Relaxed structures from a DFT study of the aqueous cleavage of the Si-Si bond of Si(SiH3)3-SiH3 (a cluster model of silicon) by HF with H3O⁺; 3 further explicit waters, its parts already together

They can include metastable forms and fragments. Learned potentials proposed many of the starting structures.

The reactants' complex (1 F, 22 H, 4 O and 5 Si atoms, charge +1, singlet), relaxed in B3LYP-D4 in a continuum of water:
32
pbc="F F F"
Si -1.987 -0.021 -3.94
Si -1.24 0.442 -1.764
Si 0.844 -0.593 -1.46
Si -0.97 2.76 -1.529
Si -2.88 -0.276 -0.248
F 3.703 -1.181 2.183
O 2.961 1.065 2.104
O 1.806 -2.824 1.717
O 0.271 1.047 2.24
O -0.272 -1.551 1.731
H -2.178 -1.485 -4.128
H -3.285 0.657 -4.199
H -0.998 0.454 -4.943
H 1.713 -0.27 -2.624
H 1.518 -0.108 -0.231
H 0.701 -2.07 -1.381
H 0.058 3.276 -2.471
H -2.249 3.473 -1.783
H -0.529 3.075 -0.141
H -4.206 0.211 -0.718
H -2.932 -1.759 -0.174
H -2.644 0.271 1.111
H 2.573 -2.189 1.878
H 1.968 1.101 2.179
H 3.37 -0.159 2.163
H 3.311 1.578 2.852
H 0.852 -2.244 1.733
H 1.925 -3.202 0.827
H -0.075 1.355 3.095
H -0.122 1.641 1.579
H -0.111 -0.593 1.944
H -0.896 -1.88 2.399

The products' complex (1 F, 22 H, 4 O and 5 Si atoms, charge +1, singlet), relaxed in B3LYP-D4 in a continuum of water:
32
pbc="F F F"
Si -0.935 0.687 -1.731
Si -0.646 1.733 0.357
Si -2.425 1.26 1.823
Si -0.286 4.048 0.146
Si 3.272 0.771 -0.812
F 0.725 1.093 1.061
O 1.097 -2.972 -1.94
O -2.505 -2.725 0.193
O 0.027 -3.185 0.396
O 1.162 -1.531 1.99
H -0.959 -0.788 -1.575
H 0.145 1.067 -2.676
H -2.242 1.145 -2.272
H -2.21 1.93 3.132
H -2.542 -0.205 2.041
H -3.68 1.767 1.21
H -1.54 4.659 -0.368
H 0.822 4.327 -0.804
H 0.042 4.637 1.47
H 3.766 0.681 0.583
H 4.413 0.61 -1.747
H 2.635 2.09 -1.041
H 0.461 -3.092 -0.525
H 1.473 -2.084 -2.064
H 1.846 -3.58 -2.056
H 2.285 -0.306 -1.063
H -2.694 -2.194 -0.598
H -2.823 -2.183 0.935
H -0.97 -2.975 0.312
H 0.46 -2.505 1.033
H 1.037 -0.605 1.705
H 0.788 -1.576 2.884

An intermediate (1 F, 22 H, 4 O and 5 Si atoms, charge +1, singlet), relaxed in B3LYP-D4 in a continuum of water:
32
pbc="F F F"
Si 0.882 -2.637 1.16
Si 1.563 -0.523 0.373
Si 3.814 -0.345 -0.307
Si 0.773 1.398 1.483
Si 0.887 -0.828 -2.469
F -1.537 -1.218 -0.099
O -2.352 0.818 -0.969
O -2.751 -0.694 2.322
O -3.443 1.765 1.282
O -0.163 1.919 -2.121
H 0.44 -3.47 0.02
H 2.089 -3.237 1.785
H -0.18 -2.473 2.175
H 4.123 -1.39 -1.314
H 4.062 1.006 -0.861
H 4.604 -0.562 0.929
H -0.646 1.231 1.855
H 0.967 2.572 0.601
H 1.627 1.513 2.692
H -0.487 -0.71 -2.976
H 1.345 -2.216 -2.281
H 1.911 0.055 -3.045
H 0.687 -0.287 -0.983
H -1.591 1.34 -1.331
H -1.909 -0.277 -0.52
H -2.727 1.309 -0.184
H -3.489 -1.306 2.464
H -2.303 -1.017 1.511
H -3.243 0.928 1.77
H -2.936 2.452 1.742
H -0.35 2.251 -3.014
H 0.334 2.633 -1.69
